Formula; Symmetry; Case; experimental value; Theory; Remark; Computed energy gap [eV]
Cu2B2S3Se; C2; -; -; DD-RSH-CAM; -; 2.93
BaSrSn; P4/nmm, No. 129; -; -; HSE06 hybrid DFT; -; 0.52
Pb3Se4; Pbam, No. 55; -; -; HSE06 hybrid DFT; -; 0.00
RhNi2Zn3; P4/mmm; -; -; HISS; -; 0.00
PbHgSSe; P63mc; at 1 GPa; -; DFT-LDA; -; 0.35
K3SbSe3; R3m; on the lattice of K3SbTe3; -; HISS; -; 3.15
high-pressure clinoenstatite (MgSiO3); C2/c, No. 15; (001) in-plane biaxial strain of -2.25%, no out-of-plane cell relaxation; unstrained MgSiO3 (enstatite, Pbca): band gap = 8.8 eV (300 K, normal-incidence specular reflectance); HSE06 hybrid DFT; -; 6.85
HfIn2; P4/mmm, No. 123; -; -; HSE06 hybrid DFT; -; 0.00
KRb2Sc3Te6; Cm, No. 8; -; -; M06; -; 2.34
Rh3Cu6In2Sn; C2/m; -; -; r2SCAN meta-GGA; -; 0.00
Sc3GaN4; I4/mmm, No. 139; P = 7.5 GPa; -; TASK; -; 1.39
Ga3AlAs4; Pmm2, No. 25; -; Ga0.75Al0.25As (alloy, F-43m): band gap = 1.81 eV (film, 300 K, direct, reflectivity); HSE06 hybrid DFT; -; 1.70
Fe6Co3SiGe2; C2/m, No. 12; -; -; DFT-LDA; -; 0.00
AuAlS2; Pccm, No. 49; -; -; DFT-LDA; -; 0.97
Mg3Cd3Se2Te4; P3m1, No. 156; -; -; GW (G0W0@r2SCAN); -; 2.05
NaLiS; F-43m, No. 216; -; -; HSE06 hybrid DFT; -; 4.20
In3AlP3As; Amm2, No. 38; biaxial ε_∥ = +2.4%, (010) plane; -; HSE06 hybrid DFT; -; 1.17
KNaTl2I4; P2/m; +3% uniaxial strain along [100], other dimensions held; -; revM11; -; 7.69
CsNaMg2Sb2; P-3m1; -; -; sX-LDA; -; 1.11
CuInSiSe4; I-4, No. 82; -; -; HSE06 hybrid DFT; -; 2.24
Zn5Se2S2Te; Imm2, No. 44; -; -; HSE06 hybrid DFT; -; 2.13
Sr2Li2HfSe5; C2/m; -; -; HSE06 hybrid DFT; -; 1.52
Ga5AlP4Sb2; Pmm2; -1.5% biaxial strain in the (001) plane; -; B1WC; -; 1.06
MnFeNi10; C2/m, No. 12; -; -; HSEsol; -; 0.00
SrLaSbS; R3m, No. 160; in the unit cell of SrLaAsS; -; GGA-PBEsol; -; 0.00
W2Ti2S7Se; P3m1; -1.5% biaxial strain in the (0001) plane; -; HSE06+D3(BJ); -; 0.00
MgCu4Sn-type MgYNi4; -; -; -; PBEsol+SOC; -; 0.00
Ge4SSeTe2; R3m, No. 160; -; -; HSE06 hybrid DFT; -; 0.51
WCo5; P-62m, No. 189; -; -; HISS; doubtful: the cell isn't fully relaxed; 0.00
NaLaBi2O6; R3, No. 146; -; -; DD-RSH-CAM; -; 1.79
RbLiMg3O4; Cm, No. 8; -; -; HISS; -; 6.21
In3Ga5As8; P3m1, No. 156; -; -; DFT-LDA; -; 0.00